{"compound": "amorphous SiO2 with a surface OH density of 4.1 nm⁻²", "system": "surface O atom (bonded to Si, and to Hf of the adsorbate; 0.7 Å below the adsorbate-free surface's top heavy atom) beside reacted Hf(OEt)4 (split into C6H15HfO3 (on O) and C2H5O (on Si)), 0.34 nm⁻² coverage", "method": "HSE06 ΔSCF on r2SCAN+rVV10 geometries", "remark": "its lab check passed, but had no case like this; one small patch, and a learned potential made the glass; the surface is metastable, as it has a lower form; other products may be lower", "binding energy Eb of the oxygen 1s level with respect to the vacuum level of the surface without adsorbates (calibrated to one measured line) [eV]": 536.15, "O 1s binding energy shift relative to the substrate peak [eV]": -2.02}